DFT results

| crystal | system | method | remark | result |
|---|---|---|---|---|
| amorphous SiCN:H dielectric whose H atomic fraction is 39% (represented by Si₃₆N₂₂C₂₈H₅₄) | reaction Si-C + H2S → Si-SH + H-C of one molecule with one Si-C bond, at one 1.84 Å bond picked as typical, with the attacked Si bonded to 2 N and 2 C, and the leaving C to 2 H and 2 Si at angles of 106°, 113° and 114° to the bond, with the molecule beside it, before it reacts | r2SCAN+rVV10 | the glass is a bond-switching model | Bader effective charge of the Si being attacked 2.88 e; partial charge (Bader) on the leaving C -1.46 e; net atomic charge of the molecule's S from Bader analysis -0.02 e; partial charge (Bader) on the transferred H 0.02 e |
| organosilicate glass (SiCOH) with two methyl groups to three Si (modelled as Si27C18O45H54) | reaction Si-CH3 + H2O → Si-OH + CH4 of one molecule with one Si-CH3 bond, at one 1.84 Å bond picked as typical, with the attacked Si bonded to 3 O and 1 C, and the leaving C to 3 H and 1 Si at angles of 109°, 110° and 113° to the bond, in the product | r2SCAN+rVV10 | the glass is a bond-switching model | Bader effective charge of the Si being attacked 3.26 e; net atomic charge of the molecule's O from Bader analysis -1.44 e |